{"compound": "monoclinic HfO2", "space_group": "P21/c", "system": "interstitial F, net spin 2 μB at charge +1 and 1 μB at charge 0, in a metastable form at charge +1", "method": "HSE06", "remark": "the same atoms are lower as another defect", "mass-weighted structural difference ΔQ = (Σ mi ΔR_i²)^½ between charge states +1 and 0 [amu^½ Å]": 3.36, "ΔR_max between charge states +1 and 0 [angstrom]": 0.15}
{"compound": "beta-silicon nitride", "system": "Ag in an interstitial position (Agᵢ), spin-polarized, total moment 0 μB at charge state +1 and 1 μB at charge state 0", "method": "r2SCAN", "mass-weighted structural difference ΔQ = (Σ mi ΔR_i²)^½ between charge states +1 and 0 [amu^½ Å]": 1.20, "ΔR_max between charge states +1 and 0 [angstrom]": 0.14}
{"compound": "diamond cubic silicon", "system": "Be in an interstitial position (Beᵢ), spin-polarized, total moment 0 μB at charge state +2 and 1 μB at charge state +1", "method": "DD-r²SCAN", "mass-weighted structural difference ΔQ = (Σ mi ΔR_i²)^½ between charge states +2 and +1 [amu^½ Å]": 3.80, "ΔR_max between charge states +2 and +1 [angstrom]": 1.18}